{"compound": "monoclinic C10H16BrN3", "space_group": "Cc, #9", "method": "r2SCAN+rVV10", "n(Br 4p) per atom summed over filled states": 5.7, "VBM-referenced center of mass of the occupied Br 4p partial DOS [eV]": -0.50}
{"compound": "tetragonal scandium rhodium zinc boride (Sc2Rh5ZnB2)", "space_group": "P4/mbm, #127", "method": "r2SCAN", "n(B 2p) per atom summed over filled states": 2.5, "mean energy of the filled boron 2p states measured from the Fermi level [eV]": -4.40}
{"compound": "tetragonal Ru-Pt compound RuPt4", "space_group": "I4/m, #87", "method": "r2SCAN", "n(Ru 4d) per atom summed over filled states": 7.2, "mean energy of the filled ruthenium 4d states measured from the Fermi level [eV]": -2.89, "n(Pt 5d) per atom summed over filled states": 8.9, "mean energy of the filled platinum 5d states measured from the Fermi level [eV]": -3.72}
{"compound": "orthorhombic Ba2Sb2As", "space_group": "Immm, #71", "method": "r2SCAN+rVV10", "n(Ba 5p) per atom summed over filled states": 6.0, "mean energy of the filled barium 5p states measured from the Fermi level [eV]": -13.64, "n(Sb 5s) per atom summed over filled states": 1.8, "mean energy of the filled antimony 5s states measured from the Fermi level [eV]": -8.74, "n(Sb 5p) per atom summed over filled states": 4.1, "mean energy of the filled antimony 5p states measured from the Fermi level [eV]": -2.03}